## tetragonal LiMgLaPd2 (space group I-4m2, No. 119), +0.8% [100] uniaxial strain
r2SCAN results
volume: 20 Å³/atom

## tetragonal Zr2AuAg (space group P4/mmm, No. 123)
PET-OMat-S (machine-learned potential) results
volume: 20 Å³/atom

## cubic ScZnIn (space group F-43m, No. 216)
PBEsol results
volume: 21 Å³/atom

## tetragonal Ti3TaCN3 (space group P4/mmm, No. 123)
HSE06 results
ΔEf: -1.5 eV atom⁻¹

## monoclinic La3NOS2 (space group C2/m, No. 12)
r2SCAN+D3(BJ)-ATM results
theoretical E_gap: 2.3 eV

## rhombohedral ZnZr2N (space group R3m, No. 160)
r2SCAN results
ΔEf: -1.0 eV atom⁻¹

## Zr2Ag3 (space group P4/nmm), +1% biaxial strain in the (100) plane
r2SCAN results
remark: without LO-TO splitting
highest phonon wavenumber at q = 0 (without LO–TO splitting): 215 cm-1

## orthorhombic CaLaIn4 (space group Imm2, No. 44)
r2SCAN results
a-axis lattice constant: 4.811 Å
lattice parameter b: 7.657 Å
unit-cell parameter c: 9.096 Å
crystal density: 6.326 g/cm^3
mean NN distance: 3.085 Å

## monoclinic Ca4Cd2SbAsBi2 (space group Cm, No. 8), with the lattice vectors of Ca4Zn2SbAsBi2
r2SCAN results
frequency of the lowest Γ-point optical mode (negative values denote imaginary frequencies): 44.42 cm-1

## monoclinic Hf2TiZrN4 (space group P2/m, No. 10)
PBEsol results
intrinsic resistivity at 300 K: 17 μΩ·cm

## Al3AsSb2 (space group P3m1)
HSE06 results
ΔEf: -0.4 eV atom⁻¹

## KNaTeBr6 (space group P312), -0.5% uniaxial strain along [11-20]
PBEsol results
E(ε) − E(0): 0.021 meV per atom
stress along the uniaxial loading direction (positive for tension): -0.038 GPa

## monoclinic Mg2Cd3SeS4 (space group Cm, No. 8)
r2SCAN results
average ε∞: 4.813
static refractive index n(0) averaged over directions: 2.194

## rhombohedral K2SrGeCl6 (space group R3, No. 146)
PBEsol results
effective mass of electrons: 0.92 mₑ

## tetragonal SrLu2S2H4 (space group I4/mmm, No. 139), ε = +1% along [100], all other strain components zero
r2SCAN results
frequency of the lowest Γ-point optical mode (negative values denote imaginary frequencies): 69.41 cm-1

## trigonal Co2GaGe2 (space group P-3m1, No. 164)
HSE12s+SOC results
volume: 13 Å³/atom